When cleavage on the (110) plane of RuO2 in P42/mnm (rutile-type structure, cut between atomic planes 0.70 Å apart, with O outermost on both sides) is calculated with r²SCAN (remark: alternating moments, which are left out, would lower it), the rigid decohesion energy at an opening of 1.05 Å is 2.452 J/m2, the rigid decohesion energy at an opening of 1.4 Å is 2.840 J/m2, the rigid decohesion energy at an opening of 1.9 Å is 3.114 J/m2, the rigid decohesion energy at an opening of 2.6 Å is 3.261 J/m2, the rigid decohesion energy at an opening of 3.6 Å is 3.322 J/m2 and the unrelaxed cleavage energy at full separation is 3.343 J/m2.